{"compound": "Si3Ge (P-4m2) doped to a level of 3.8×10²⁰/cm³ by replacing 1.04% of its Si with P", "system": "ordered alloy, periodic array of neutral dopants, site beside 4 Si, at the undoped r2SCAN lattice, site symmetry -42m, no spin-orbit coupling", "method": "r²SCAN", "remark": "the same calculation in HSE06 missed its lab check; another form is close in energy, and other methods may prefer it", "computed bandgap shift of the undoped host with the same number of added electrons and a uniform compensating background [eV]": 0.000}
{"compound": "substitutionally In-doped MgZnO2 (Pmc21, 6.25% of Zn sites, 1.3×10²¹ cm⁻³)", "system": "ordered alloy, periodic array of neutral dopants, at the undoped r2SCAN lattice, no spin-orbit coupling", "method": "LAK on r2SCAN geometries", "remark": "the same calculation in HSE06 missed its lab check", "computed bandgap shift of the undoped host with the same number of added electrons and a uniform compensating background [eV]": -0.011, "blue shift of the absorption edge of the undoped host at the same electron concentration in jellium [eV]": 1.085, "m*_opt (undoped host + jellium, same electron concentration) [m_e]": 0.504, "unscreened plasma energy E_p of the undoped host with an equal conduction-electron density on a uniform positive background [eV]": 1.90}
{"compound": "GaAs (F-43m) with Hg on 3.12% of the Ga sites (6.9×10²⁰ cm⁻³)", "system": "periodic array of neutral dopants, at the undoped r2SCAN lattice, no spin-orbit coupling", "method": "r²SCAN", "remark": "the same calculation in HSE06 missed its lab check", "computed energy gap change of the dopant-free host with an equal number of holes in a homogeneous neutralizing background [eV]": 0.006, "blue shift of the absorption edge of the undoped host at the same hole concentration in jellium [eV]": 0.422, "m*_opt (undoped host + jellium, same hole concentration) [m_e]": 0.411, "unscreened plasma energy of the undoped host at the same hole concentration with a jellium background [eV]": 1.52}